Calculated properties

HSE06-D3(BJ)//r²SCAN+rVV10 predicts that the reaction O-H* + MoCl5 → O-MoCl4* + HCl at a full inhibitor layer of (dimethylamino)trimethylsilane (bound by SiMe3(NMe2) + H* → SiC3H9* + C2H7N; 3.1 per nm²), less one molecule per cell, on hydroxylated m-HfO2(-111) (2.3 terminal OH/nm², 2.3 bridging OH/nm²) (surface cell area 1.31 nm²) (remark: not checked against measurements; the reference layer relaxed to a lower form) has a reaction energy from the separated reactants to the separated products of -0.47 eV. r²SCAN+rVV10 predicts that the reaction SiCl4 → SiCl3* + Cl* (with one of the surface's OH pulled off it and onto the Si in the product's settled form, so that the unit has no bond to the surface) on amorphous Al2O3 film surface with an areal OH density of 7.2/nm² (surface cell area 1.11 nm²) (remark: not checked against measurements; a product has no bond to the surface, and might desorb; one patch of a glass that a learned potential made; other bonds change too; the slab has a lower form) has a reaction energy with the products still adsorbed and the surface annealed, referenced to the separated reactants of -1.20 eV. r²SCAN+rVV10 gives the reaction MoCl5 → MoCl4* + Cl* at a full inhibitor layer of benzenethiol (bound by PhSH → C6H5S* + ½ H2; 2.8 per nm²) on bare TiN(100) slab (surface cell area 1.78 nm²) (remark: not checked against measurements; the inhibitors move aside, over an unknown barrier) a ΔE_rxn (separated reactants → adsorbed products) of -3.32 eV. rev-vdW-DF2//r²SCAN+rVV10 gives the reaction SiC4H10* + SiC4H9* + H* → Si2C4H11* + C4H9* at a full inhibitor layer of butylsilane (bound by SiH3(nBu) → SiC4H10* + H2; 6.3 per nm²) on bare Ru(0001) surface (surface cell area 1.57 nm²) (remark: r2SCAN+rVV10 missed its lab check on layers' densities and losses; the products may lie far above their lowest places) a reaction energy ΔE, products in the adsorbed state of 1.89 eV. optB88-vdW//r²SCAN+rVV10 predicts that the reaction Hf(NMe2)4 → C8H23HfN4* + H* (by C-H scission; Hf(NMe2)4 = tetrakis(dimethylamido)hafnium) at a full inhibitor layer of phenol (bound by phenol → C6H5O* + ½ H2; 2.7 per nm²), less one molecule per cell, on bare W(110) (1.48 nm² cell) (remark: not checked against measurements) has a ΔE_rxn (separated reactants → adsorbed products) of -1.33 eV. optB88-vdW//r²SCAN+rVV10 predicts that the reaction O-[C3H9Si]* + GaMe3 → O-GaMe2* + [C3H9Si]Me (GaMe3 = trimethylgallium) at a full inhibitor layer of (dimethylamino)trimethylsilane (bound by SiMe3(NMe2) + H* → SiC3H9* + C2H7N; 2.8 per nm²), less one molecule per cell, on amorphous SiO2 with 4.1 OH per nm² (1.45 nm² cell) (remark: not checked against measurements; includes a rearrangement of the surface; one patch of a glass that a learned potential made; the slab has a lower form) has a ΔE_rxn (separated reactants → adsorbed products) of -0.25 eV and a reaction energy from the separated reactants to the separated products of 0.17 eV. r²SCAN+rVV10 predicts that the reaction Ru(C5H5)(CO)2* + H2 → RuH(C5H5)(CO)2* + H* (with that H on an atom that held the fragment) on amorphous TiO2 with 4.1 OH/nm² after CpRu(CO)2Et reacts as O-H* + RuCpEt(CO)2 → O-Ru(C5H5)(CO)2* + C2H6 (surface cell area 1.46 nm²) (remark: not checked against measurements; a product has no bond to the surface, and might desorb; one patch of a glass that a learned potential made; other bonds change too) has a ΔE_rxn (separated reactants → adsorbed products) of -0.61 eV. r²SCAN+rVV10 gives the reaction Hf(NEtMe)4 → Hf(NEtMe)3* + NEtMe* (Hf(NEtMe)4 = tetrakis(ethylmethylamido)hafnium) on W-terminated WC(0001), bare (surface cell area 0.88 nm²) (remark: not checked against measurements) a ΔE_rxn (separated reactants → adsorbed products) of -3.29 eV. optB88-vdW//r²SCAN+rVV10 gives the reaction O-H* + Mo(C6H6)2 → O-Mo(C6H6)(C6H6·H)* on OH-terminated a-MoO3 (4.1 OH/nm²) as a model for molybdenum native oxide (surface cell area 1.46 nm²) (remark: not checked against measurements; a structure isn't fully relaxed; one patch of a glass that a learned potential made) a ΔE_rxn (separated reactants → adsorbed products) of -2.20 eV. HSE06-D3(BJ)//r²SCAN+rVV10 gives the reaction Si-H* + MoO2Cl2 → Si-Cl* + MoHO2Cl on Si0.5Ge0.5(100)-(2×1), with one H on each dimer atom (1.22 nm² cell) (remark: not checked against measurements; one random arrangement of the alloy) a ΔE_rxn (separated reactants → adsorbed products) of -0.23 eV, a reaction energy from the separated reactants to the separated products of 0.39 eV and a desorption energy of the gaseous by-product of 0.62 eV. rev-vdW-DF2//r²SCAN+rVV10 gives the reaction O-H* + Ru(dmbd)(CO)3 → O-Ru(CO)3(dmbd·H)* (Ru(dmbd)(CO)3 = tricarbonyl(2,3-dimethylbutadiene)ruthenium) on amorphous Si2N2O with 1.7 NH2, 3.4 OH and 3.4 NH per nm² (1.18 nm² cell) (remark: not checked against measurements; its edge-sharing tetrahedra may be unusually reactive; one patch of a glass that a learned potential made; the slab has a lower form) a reaction energy with the products still adsorbed and the surface annealed, referenced to the separated reactants of -0.17 eV. optB88-vdW//r²SCAN+rVV10 predicts that the reaction HfCp2Cl2 → C10H9Cl2Hf* + H* (by C-H scission; HfCp2Cl2 = dichlorobis(cyclopentadienyl)hafnium) on bare Co(0001) surface (surface cell area 0.84 nm²) (remark: not checked against measurements) has a reaction energy with the products still adsorbed and the surface annealed, referenced to the separated reactants of -1.58 eV. rev-vdW-DF2//r²SCAN+rVV10 gives the reaction MoO2Cl2 → MoOCl2* + O* at a full inhibitor layer of aniline (bound by aniline → C6H6N* + ½ H2; 3.0 per nm²) on bare Rh(111) surface (surface cell area 0.99 nm²) (remark: not checked against measurements; its electronic state is in doubt; r2SCAN+rVV10's magnetism here may be an artefact) a ΔE_rxn (separated reactants → adsorbed products) of 0.06 eV. r²SCAN+rVV10 gives the reaction O-H* + Hf(NMe2)4 → O-Hf(NMe2)3* + HNMe2 (Hf(NMe2)4 = tetrakis(dimethylamido)hafnium) at a full inhibitor layer of 3-hexyne (bound by hexyne + H* → C6H11*; 2.8 per nm²), less one molecule per cell, on wurtzite-type CoO(0001) surface with a bridging OH coverage of 5.7 nm⁻² (model of the native oxide of Co) (surface cell area 1.40 nm²) (remark: not checked against measurements) a ΔE_rxn (separated reactants → adsorbed products) of -2.02 eV. rev-vdW-DF2//r²SCAN+rVV10 predicts that the reaction HfCp(NMe2)3 → Hf(NMe2)3* + C5H5* (HfCp(NMe2)3 = (cyclopentadienyl)tris(dimethylamido)hafnium) on bare Cu(100) (1.01 nm² cell) (remark: not checked against measurements) has a ΔE_rxn (separated reactants → adsorbed products) of -1.64 eV. optB88-vdW//r²SCAN+rVV10 gives the reaction C5H13O3Si* + H2O → C5H14O3Si + OH* at a full inhibitor layer of trimethoxy(propyl)silane (bound by Si(nPr)(OMe)3 + H* → SiC5H13O2* + CH4O; 2.0 per nm²) on W native oxide, modeled as a-WO3 with 4.1 OH/nm² (surface cell area 1.46 nm²) (remark: r2SCAN+rVV10 missed its lab check on layers' densities and losses; one patch of a glass that a learned potential made) a ΔE_rxn (separated reactants → adsorbed products) of -0.14 eV, a reaction energy from the separated reactants to the separated products of 1.22 eV and a desorption energy of the gaseous by-product of 1.36 eV. optB88-vdW//r²SCAN+rVV10 predicts that the reaction Ru(cymene)(chd·H)* + H2 → Ru(chd·H)(H2)* + cymene (with further changes of bonds) on Si(100)-(2×1), with one H on each dimer atom, carrying the product of Si-H* + Ru(cymene)(chd) → Si-Ru(cymene)(chd·H)* (surface cell area 1.18 nm²) (remark: not checked against measurements; other bonds change too; the gaseous product is hardly bound there; the precursor's own reaction is doubtful) has a ΔE_rxn (separated reactants → adsorbed products) of 0.21 eV. optB88-vdW//r²SCAN+rVV10 gives the reaction CHO2* + H2 → HCOOH + H* at a full inhibitor layer of HCOOH (bound by HCOOH → CHO2* + ½ H2; 7.2 per nm²) on bare Mo(110) surface (surface cell area 1.54 nm²) (remark: r2SCAN+rVV10 missed its lab check on layers' densities and losses) a ΔE_rxn (separated reactants → adsorbed products) of 0.63 eV, a reaction energy from the separated reactants to the separated products of 1.80 eV and a desorption energy of the gaseous by-product of 1.17 eV. HSE06-D3(BJ)//r²SCAN+rVV10 gives the reaction Ru(cymene)(C6H7)* + H2 → Ru(C6H7)(H2)* + cymene (with the co-reactant's H-H bond parted) on Cu2O(100) with 5.6 bridging OH per nm² (a model of copper's native oxide), carrying the product of Ru(cymene)(chd) → C16H21Ru* + H* (by C-H scission, and then H2O leaves to the gas, taking the surface's OH with it) (surface cell area 1.43 nm²) (remark: not checked against measurements; the precursor's own reaction is doubtful) a reaction energy from the separated reactants to the separated products of 1.85 eV. rev-vdW-DF2//r²SCAN+rVV10 gives the reaction Si-H* + Hf(MeCp)2Me(OMe) → Si-Hf(MeCp)2(OMe)* + CH4 (Hf(MeCp)2Me(OMe) = methoxo(methyl)bis(methylcyclopentadienyl)hafnium) on H-passivated 4H-SiC(0001) with one H atom per top-layer Si (surface cell area 0.98 nm²) (remark: not checked against measurements; on the hexagonally stacked one of this polytype's two terraces) a ΔE_rxn (separated reactants → adsorbed products) of 0.09 eV, a reaction energy from the separated reactants to the separated products of 0.26 eV and a desorption energy of the gaseous by-product of 0.17 eV. RPBE//r²SCAN+rVV10 predicts that the reaction Ru(dmbd)(CO)3 → Ru(dmbd)(CO)2* + CO* (Ru(dmbd)(CO)3 = tricarbonyl(2,3-dimethylbutadiene)ruthenium) on bare cubic TaN(100), distorted (1.54 nm² cell) (remark: not checked against measurements; a structure isn't fully relaxed; its electronic state is in doubt; the ideal slab's distortion is peculiar to this cell) has a reaction energy with the products still adsorbed and the surface annealed, referenced to the separated reactants of -0.33 eV. optB88-vdW//r²SCAN+rVV10 gives the reaction [C6H5O]* + Ru(tmm)(CO)3 → [C6H5O]Ru(tmm)(CO)2* + CO (Ru(tmm)(CO)3 = tricarbonyl(trimethylenemethane)ruthenium) at a full inhibitor layer of phenol (bound by phenol → C6H5O* + H*; 1.7 per nm²) on amorphous Si3N4 with 4.3 NH2 and 4.3 NH per 100 Å² of surface (surface cell area 1.16 nm²) (remark: not checked against measurements; a product has no bond to the surface, and might desorb; its edge-sharing tetrahedra may be unusually reactive; one patch of a glass that a learned potential made; the slab has a lower form) a ΔE_rxn (separated reactants → adsorbed products) of 0.68 eV and a reaction energy from the separated reactants to the separated products of 0.95 eV. r²SCAN+rVV10 gives the reaction Ru(EtCp)2 → Ru(EtCp)* + EtCp* (Ru(EtCp)2 = bis(ethylcyclopentadienyl)ruthenium) at a full inhibitor layer of (dimethylamino)trimethylsilane (bound by SiMe3(NMe2) → SiC5H14N* + ½ H2; 1.9 per nm²), less one molecule per cell, on bare Ir(111) surface (surface cell area 1.59 nm²) (remark: not checked against measurements) a ΔE_rxn (separated reactants → adsorbed products) of -1.99 eV. HSE06-D3(BJ)//r²SCAN+rVV10 predicts that the reaction MoCl5 → MoCl4* + Cl* on dimerized Ge(100)-(2×1) surface saturated with one H atom per dimer atom (surface cell area 1.28 nm²) (remark: not checked against measurements) has a reaction energy with the products still adsorbed and the surface annealed, referenced to the separated reactants of -1.46 eV.